DFT results

When F on O's site in amorphous In-Ga-Zn oxide (In:Ga:Zn = 1:1:4) (mean over sites) is calculated with DD-PBE0 (remark: a learned potential made the glass; not checked against measurements; a lower hop is often missed; one hop doesn't show how mobile it is), the lowest single-hop barrier (charge +1, F moves to another place) is 1.51 eV.
When interstitial H in amorphous Sn-Zn oxide (Sn:Zn = 1:1) (mean over sites) is calculated with HISS (remark: a learned potential made the glass; not checked against measurements; in r2SCAN it would probably ionise first at some sites), the lowest single-hop barrier (charge -1, H moves among the metals) is 1.08 eV.
We ran DD-PBE0 on interstitial F in amorphous In-Ga oxide (In:Ga = 3:1) (mean over sites) (remark: a learned potential made the glass; not checked against measurements; a lower hop is often missed; one hop doesn't show how mobile it is) and found that its lowest single-hop barrier (charge -1, F moves to another place) is 0.94 eV.
We ran DD-PBE0 on interstitial hydrogen in amorphous indium tin oxide (In:Sn = 1:1) (site average) (remark: a learned potential made the glass; not checked against measurements) and found that its lowest single-hop barrier (charge +1, the proton moves to another O) is 0.80 eV.
When O interstitial in 1:3:6 (In:Ga:Zn) amorphous In-Ga-Zn oxide (mean over 3 sites with 1 Ga + 3 Zn around the defect's anion) is calculated with DFT-HSE06 (remark: a learned potential made the glass; not checked against measurements; it may sooner change its charge at some sites; a lower hop is often missed), the lowest single-hop barrier (charge -2, the spare oxide ion moves on) is 0.45 eV.
We ran DFT-HSE06 on interstitial O in amorphous In-Zn oxide (In:Zn = 1:3) (mean over sites) (remark: a learned potential made the glass; not checked against measurements; it may sooner change its charge at most sites; a lower hop is often missed) and found that its lowest single-hop barrier (charge 0, the O-O bond passes to another pair of O) is 1.46 eV.
We ran HISS on interstitial H in amorphous In-Ga-Sn-Zn oxide (In:Ga:Sn:Zn = 2:1:1:2) (mean over sites) (remark: a learned potential made the glass; not checked against measurements; in r2SCAN it would probably ionise first at some sites) and found that its lowest single-hop barrier (charge -1, H moves among the metals) is 1.08 eV.
We ran HSE06 (relaxed in HSE06) on O interstitial in 2:1:2 (In:Ga:Zn) amorphous In-Ga-Zn oxide (site average) (remark: a learned potential made the glass; not checked against measurements; it may sooner change its charge at some sites; a lower hop is often missed) and found that its lowest single-hop barrier (charge -2, the spare oxide ion moves on) is 0.59 eV.
When hydrogen interstitial in low-density a-InGaZnO4 with a density of 5.53 g cm⁻³ (6-site mean, nearest metal neighbours of the hydroxyl O: 1 Ga, 2 Zn) is calculated with DFT-HSE06 (remark: a learned potential made the glass; not checked against measurements), the lowest single-hop barrier (charge +1, the proton moves to another O) is 0.53 eV.
When interstitial H in amorphous In-Al oxide (In:Al = 2:1) (mean over sites) is calculated with DD-PBE0 (remark: a learned potential made the glass; not checked against measurements; in r2SCAN it would probably ionise first at some sites), the lowest single-hop barrier (charge -1, H moves among the metals) is 0.85 eV.
We ran DD-PBE0 on H_i in a-SnO2 (site average) (remark: a learned potential made the glass; not checked against measurements; only 4 of 18 sites gave a value; in r2SCAN it would probably ionise first at some sites; a larger cell would probably lower r2SCAN's barrier at some sites) and found that its lowest single-hop barrier (charge -1, from H on metal to a hydroxyl) is 0.74 eV.
When H interstitial in 1:3:2 (In:Ga:Zn) amorphous In-Ga-Zn oxide (3-site mean, nearest metal neighbours of the hydroxyl O: 1 In, 1 Zn) is calculated with DFT-HSE06 (remark: a learned potential made the glass; not checked against measurements), the lowest single-hop barrier (charge +1, the proton moves to another O) is 0.83 eV.
When missing oxygen atom in amorphous Sn-Zn oxide with an Sn-to-Zn atomic ratio of 1:2 (5 sites averaged, 1 Sn and 3 Zn around the O site) is calculated with DFT-HSE06 (remark: a learned potential made the glass; not checked against measurements), the lowest single-hop barrier (charge +2, the vacancy moves) is 0.36 eV.
When interstitial hydrogen in amorphous indium tungsten oxide (In:W = 14:1) (site average) is calculated with DFT-r2SCAN (remark: a learned potential made the glass; not checked against measurements), the lowest single-hop barrier (charge +1, the proton moves to another O) is 0.59 eV.
We ran DD-PBE0 on oxygen vacancy (V_O) in amorphous indium silicon zinc oxide with In:Si:Zn = 3:1:2 (site average) (remark: a learned potential made the glass; not checked against measurements; in r2SCAN it would probably ionise first at most sites; a larger cell would probably lower r2SCAN's barrier at most sites) and found that its lowest single-hop barrier (charge 0, the vacancy moves) is 1.75 eV.
When interstitial oxygen in amorphous indium gallium oxide (In:Ga = 2:1) (site average) is calculated with DFT-HSE06 (remark: a learned potential made the glass; not checked against measurements; it may sooner change its charge at some sites; a lower hop is often missed), the lowest single-hop barrier (charge -2, the spare oxide ion moves on) is 0.82 eV.
We ran DFT-HSE06 on F on O's site in amorphous Ga2O3 (mean over sites) (remark: a learned potential made the glass; not checked against measurements; a lower hop is often missed; one hop doesn't show how mobile it is) and found that its lowest single-hop barrier (charge +1, F moves to another place) is 1.39 eV.
We ran DFT-HSE06 on an O vacancy in amorphous In-Si oxide (In:Si = 5:1) (mean over 5 sites with 3 In around the O site) (remark: a learned potential made the glass; not checked against measurements) and found that its lowest single-hop barrier (charge +2, the vacancy moves) is 0.49 eV.
We ran HISS on interstitial hydrogen in amorphous indium yttrium oxide (In:Y = 5:1) (site average) (remark: a learned potential made the glass; not checked against measurements) and found that its lowest single-hop barrier (charge +1, the proton moves to another O) is 0.72 eV.
We ran DD-PBE0 on interstitial chlorine in amorphous indium zinc oxide (In:Zn = 1:2) (site average) (remark: a learned potential made the glass; not checked against measurements; a lower hop is often missed; one hop doesn't show how mobile it is; the sites that gave a value needn't be typical) and found that its lowest single-hop barrier (charge -1, Cl moves to another place) is 1.04 eV.
When interstitial F in amorphous Ga-Zn oxide (Ga:Zn = 1:1) (mean over 3 sites with 2 Zn around the defect's anion) is calculated with DFT-HSE06 (remark: a learned potential made the glass; not checked against measurements; a lower hop is often missed; one hop doesn't show how mobile it is), the lowest single-hop barrier (charge -1, F moves to another place) is 1.19 eV.
When interstitial oxygen in amorphous indium zinc oxide (In:Zn = 1:1) (site average) is calculated with HSE06 (relaxed in HSE06) (remark: a learned potential made the glass; not checked against measurements; it may sooner change its charge at most sites; a lower hop is often missed; the sites that gave a value needn't be typical), the lowest single-hop barrier (charge -2, the spare oxide ion moves on) is 0.75 eV.